Computed values

* Li$_2$SnO$_3$ (Cmmm), +2.4% axial strain in the [100] direction: PET-OMat-S (machine-learned potential) E$_{strained}$ − E$_{unstrained}$ 3.743 meV per atom, axial stress under uniaxial loading (tensile positive) 4.503 GPa
* antiperovskite La$_3$AlC: DFT (PBEsol) cell volume per atom 27.0 Å^3/atom
* BaSrO$_4$ (Cmmm), +1% (100) biaxial strain: r2SCAN+D4 static ε$_r$ 19.4
* In$_2$Ga$_3$P$_4$Sb (R3m), +1.6% (0001) biaxial strain: DFT (PBEsol) E$_{strained}$ − E$_{unstrained}$ 5.346 meV per atom, average in-plane stress (σ$_{xx}$ + σ$_{yy}$)/2 (tensile > 0) 2.190 GPa
* Ta$_2$PtCu$_3$ (R-3m): r2SCAN meta-GGA (remark: without LO-TO splitting) ω$_{max}$(Γ) 347 cm^-1
* Ca$_2$Co$_4$Si$_2$GeSb (Amm2): HSE06 hybrid DFT heat of formation -0.30 eV atom⁻¹
* HfTi$_2$Mg (P4/mmm): DFT-LDA heat of formation 0.14 eV atom⁻¹
* InB$_2$P$_2$Sb (P3m1): HSE06 hybrid DFT heat of formation 0.19 eV atom⁻¹
* PbSn$_2$ZnS$_4$ (Cm): r2SCAN meta-GGA heat of formation -0.61 eV atom⁻¹
* Sc$_4$In$_3$N$_7$ (R3m): DFT (PBEsol) heat of formation -1.09 eV atom⁻¹
* Li2PbSnS2Se2 (C2): TPSS cell volume per atom 24.0 Å^3/atom
* Tl$_2$PbI$_4$ (C2/m): r2SCAN+rVV10 computed energy band gap 2.38 eV
* NaMoIn$_2$F$_6$ (Fm-3m): optB86b-vdW magnetic moment per atom 0.30 Bohr magnetons per atom
* Ca$_5$VO$_6$ (C2/m), -2% axial strain in the [010] direction: DFT (PBEsol) (remark: not the ground state) magnetic moment per atom 0.25 Bohr magnetons per atom
* VWRhPt (Pmmm): rev-vdW-DF2 average DOS within approximately ±0.2 eV of the Fermi level 0.565 states/eV per atom, mean Fermi speed 5.710 10⁵ m/s
* WSSe (R3m), +0.5% (0001) biaxial strain: r2SCAN+D3(BJ) cell volume per atom 19.3 Å^3/atom
* NiAg$_2$Zn$_3$ (P4/mmm): SevenNet-0 (machine-learned potential) heat of formation -0.14 eV atom⁻¹
* CaAu$_2$AgZn$_2$ (P-3m1), -3% (0001) biaxial strain: DFT (PBEsol) lowest Γ-point phonon frequency excluding acoustic modes (imaginary reported as negative) 63.37 cm^-1
* Zr$_2$SnSe$_3$Te$_3$ (P3m1): DFT-LDA cell volume per atom 27.1 Å^3/atom
* Mo$_2$N (P-31m): DFT (PBEsol) heat of formation -0.42 eV atom⁻¹ [experiment: Mo2N (phase not stated): formation enthalpy = -19.5 kcal/mol (298.15 K, combustion calorimetry)]
* Sc9HfZr2 (Immm): optB88-vdW computed energy band gap 0.00 eV
* AlInN2 (P-4m2), +3% uniaxial strain along [100]: PBEsol+D4 lowest Γ-point phonon frequency excluding acoustic modes (imaginary reported as negative) 206.1 cm^-1
* GeSbSe$_3$ (R-3): r2SCAN+D3(BJ) hole effective mass (harmonic mean over directions) 0.391 m_e, isotropic shear modulus μ (Hill approximation) 15.47 GPa, Hill-averaged Young's modulus 39.32 GPa, elastic tensor component C$_{11}$ 79.19 GPa, elastic tensor component C$_{12}$ 28.44 GPa
* AlIn$_3$Ga$_2$As$_2$P$_4$ (C2): PET-OMAD-S (machine-learned potential) cell volume per atom 23.5 Å^3/atom